## B/P co-doped amorphous silica (3 B and 2 P per 14 Si, Si28B6P4O75 supercell), reaction B-O + HBr → B-Br + H-O of one molecule with one B-O bond, in the reaction product of one representative 1.35 Å bond between the attacked B, bound to 3 O, and the leaving O, bridging 1 B and 1 Si at 142°
r²SCAN+rVV10 results
remark: the glass is a bond-switching model
Bader charge of the attacked B: 2.23 e
Bader charge of the leaving O: -1.48 e
Bader charge of the molecule's Br: -0.58 e
Bader charge of the transferred H: 0.67 e